| Formula | Symmetry | System | Method | Density of states within about 0.4 eV of the Fermi level [states/eV per atom] |
|---|---|---|---|---|
| TiHf<sub>5</sub>N<sub>5</sub> | C2/m, monoclinic | Va<sub>N</sub><sup>×</sup> defect (site 3 of 3), 33-atom cell | HSE06 hybrid DFT | 0.337 |
| Ir<sub>2</sub>Si | Pnma, orthorhombic | - | DFT (PBEsol) | 0.476 |